Computed values

alpha-MnF4(101) surface, outermost layer 2 F (out of 3 F), subsurface F, F (out of 3 F) and Mn
functional: r2SCAN+U
filled surface-state position with respect to the VB maximum: 0.53 eV
bulk CBM minus lowest unoccupied surface-state energy: 0.36 eV
directionally averaged tensile surface stress: -0.1 N/m

SrAg5 in P6/mmm, (10-11) surface, ending in half a plane of Ag over Ag and Ag
functional: DFT (r2SCAN)
WF: 3.99 eV